Computed values

formula & space group & system & functional & result \\
\hline
Sc₂Ge₂Te₅ & P-3m1 & - & LDA & V/N 27 Å³/atom \\
beta-Ge3N4 & P63/m & +1% uniaxial strain along [1-100] & HSE06@PBE & computed minimum direct band gap 3.575 eV \\
Ti₂N₂O & Cmc2₁ & - & PBEsol & V/N 16 Å³/atom \\
4H-barium ruthenium trioxide & - & biaxially strained by +1.5% in the (0001) plane & PBEsol & (0001) out-of-plane strain -0.889 % \\